crystal  symmetry  theory  remark  mean bond length between the Ge site and its 4 nearest neighbours [Å]
monoclinic ordered GeS₀.₅Se₀.₅Te  #5  GGA-PBEsol  -  2.470
monoclinic ordered Sn₀.₅Ge₀.₅SSe  #5  GGA-PBEsol  -  2.654
GeSi7  Cm  r²SCAN  -  2.393
monoclinic Al₂ZnGeN₄  #6  HSE  -  1.870
monoclinic ordered Mg₁.₅Zn₀.₅GeO₃  #6  rVV10  -  2.166
GeSiO4  C2221  r²SCAN  doubtful: two programs disagree under PBEsol  1.738
CdGeAsSb  Cc  r²SCAN  -  2.557
monoclinic ordered CdGeAs₀.₅PSb₀.₅  #5  r²SCAN  -  2.447
monoclinic Ge₆S₂Te₃Se  #8  GGA-PBEsol  -  2.772
monoclinic Ag₂MgGeSSe₃  #8  HSE  -  2.341
Ti2Ge2O7  C2/m  GGA-PBEsol  -  1.795
GeO2  Cc  r²SCAN  -  1.742